At the DFT-PBE level, KS<sub>2</sub>Y (space group #166) (at 1 GPa) shows a lattice constant a of 4.020 Å, a lattice constant c of 21.85 Å, a density of 3.131 g/cm³, a mean distance to the nearest neighbour of 2.858 Å, a shortest distance from K to its first shell of neighbours of 3.169 Å and a longest distance from K to its first shell of neighbours of 3.169 Å. When KS2Y (α-NaFeO2 type, R-3m) at ambient pressure is measured, a = 4.022, c = 21.85 Å.